{"formula": "amorphous SiO2 with 4.1 OH per nm²", "case": "reaction [C7H17NO2Si]H* + MoO2Cl2 → [C7H17NO2Si]MoO2Cl* + HCl at a full inhibitor layer of (3-aminopropyl)triethoxysilane (bound by APTES + H* → SiC7H18NO2* + C2H6O; 1.4 per nm²), less one molecule per cell,, 1.45 nm² cell, gas at 10 Pa", "xc": "transition-state theory on rev-vdW-DF2//r²SCAN+rVV10", "remark": "not checked against measurements; one patch of a glass that a learned potential made; the slab has a lower form; with estimated vibrations", "log₁₀ of the net reaction rate per surface site (s⁻¹) at 250 °C, side reactions ignored": -3.0, "log₁₀ of the net reaction rate per surface site (s⁻¹) at 400 °C, side reactions ignored": -2.3, "log₁₀ of the net reaction rate per surface site (s⁻¹) at 550 °C, side reactions ignored": -1.9}